With r²SCAN, we obtain for the (001) surface of Fe2PdNi6 [C2/m] (14.3 Å film) a density of electronic states g(E) within roughly 0.2 eV on either side of the Fermi level of 0.937 states/eV per atom, a spin polarization near the Fermi level of -69.92 % and a largest atomic spin magnetic moment of 3.125 Bohr magnetons.

Calculations on a (100) slab of Ti2Pt2In (slab thickness of about 7 Å, surface indexed in the ordered cell) with HSEsol yield a density of electronic states g(E) within roughly 0.2 eV on either side of the Fermi level of 0.583 states/eV per atom.